Calculated properties

underdense amorphous InGaZnO4 of density 5.24 g/cm³, O atom (bonded to 1 Ga and 3 Zn; 3.07 Å from the defect) at an O vacancy holding one H (charge +1; as H on metal; the missing O was bonded to 1 Ga and 2 Zn; nearest metals Ga at 1.6 Å, Zn at 2.0 Å, Zn at 2.1 Å, Zn at 3.4 Å and Ga at 3.6 Å) / r²SCAN (remark: such values missed their lab check; a learned potential made the glass) / ¹⁷O quadrupole coupling constant (C_Q): -1.56 MHz / EFG tensor asymmetry: 0.72